Q: What does r2SCAN give for a Ga atom (with a share of the trapped electrons; neighbours O at 1.85, 1.91 and 2.02 Å; nearest metal In at 2.67 Å; 1.52 Å from the defect) at an O vacancy (charge 0; the missing O was bonded to 1 In, 1 Ga and 1 Zn; nearest metals Ga at 1.5 Å, In at 1.6 Å, Zn at 2.2 Å, Ga at 3.3 Å and Ga at 3.6 Å) in amorphous In-Ga-Zn oxide (In:Ga:Zn = 1:4:1) (remark: such values missed their lab check; a learned potential made the glass)?
A: The ⁷¹Ga NMR quadrupolar coupling parameter C_Q is 28.2 MHz and the EFG asymmetry parameter η is 0.77.